Calculated properties

At the harmonic transition-state theory on rev-vdW-DF2 level, the reaction MoHCp(CO)3* → MoHCp(CO)2* + CO* on Mo(110) precovered with 9.1 NH per nm² (1.75 nm² of surface per periodic cell) (remark: this method missed its lab check on clean surfaces' barriers; the layer has a lower arrangement that the search missed; may be too fast, as any rise to the separated fragments isn't counted) shows a log10 of the reactive sticking coefficient at 300 °C, neglecting site blocking by the layer of 0.0.

At the r²SCAN ΔSCF on r²SCAN+rVV10 geometries level, a surface Co atom (bonded to 9 Co, and to C and 2 Co of the adsorbate; 0.1 Å above the adsorbate-free surface's top heavy atom) beside the adsorbed product of the step CCTBA → CO* + C11H10Co2O5* (CCTBA dissociates at its Co-C bond) on clean Co(0001) surface (surface concentration Γ = 1.19 nm⁻²) (remark: its lab check passed, but had no case like this; its calibration, in a metal, may not carry over; the product may have lower forms; about the mean of a spin-split line) shows an E_B(Co 2p3/2) (E_F = 0, calibrated to one experimental line) of 778.39 eV.